[PET-OMAD-S (machine-learned potential)] NaYRuH6 in F-43m: formation energy = -0.55 eV/atom
[mBEEF] LuSbS in I4/mmm, on the lattice of LuSbSe: density of states within about 0.2 eV of the Fermi level = 0.057 states/eV per atom
[MACE-MPA-0 (machine-learned potential)] Na2GeTeO6 in R-3, rhombohedral, on the lattice of Na2TiTeO6: lowest optical phonon at the zone centre (negative if imaginary) = 32.17 cm⁻¹
[MACE-MPA-0 (machine-learned potential)] MgInGaHfO6 in R3: elastic constant C44 = 68.43 GPa, highest zone-centre vibration of the computed cell = 645.2 cm⁻¹, energy of mixing from MgGa2HfO6 and MgIn2HfO6 in the R3 structure = 11.61 meV/atom, Poisson's ratio (Hill average) = 0.308, longitudinal speed of sound in a polycrystal = 6.052 km/s, transverse speed of sound in a polycrystal = 3.187 km/s
[hybrid DFT (HSE06)] CdPtIn in F-43m, cubic: volume = 21.9 Å³/atom
[PBEsol+D3(BJ)] BeCu2Cl4 in I-42m, at 4 GPa: volume = 17.0 Å³/atom
[DFT (r2SCAN)] SrAu2AgAl2 in P-3m1, trigonal: formation energy = -0.56 eV/atom
[DFT (r2SCAN)] Na2Ta2SeS3 in P3m1: formation energy = -1.31 eV/atom
[hybrid DFT (HSE06)] KSnClI2 in P2_1/m, monoclinic: theoretical smallest direct gap = 2.964 eV
[DFT (LDA)] NbC (columbium carbide) in P-62m, hexagonal: density of states within about 0.4 eV of the Fermi level = 0.642 states/eV per atom
[DFT-PBEsol] Y4AsBiSb2 in Cmmm, orthorhombic: volume = 27.7 Å³/atom
[GW (G₀W₀@HSE06)] SrScAgS3 in Cmcm, orthorhombic, on the lattice of SrScAgSe3: theoretical smallest direct gap = 3.176 eV
[DFT (r2SCAN)] In4Sb3Se in Pmm2 (remark: without LO-TO splitting): highest zone-center phonon frequency = 147 cm-1
[hybrid DFT (HSE06)] CaCuSb in P6_3/mmc, hexagonal (remark: doubtful): theoretical smallest direct gap = 1.291 eV
[DFT (LDA)] Sc3SeS2 in Immm: lowest optical phonon at the zone centre (negative if imaginary) = 92.17 cm⁻¹
[hybrid DFT (HSE06)] Sr2CuZn in R3m: formation energy = -0.13 eV/atom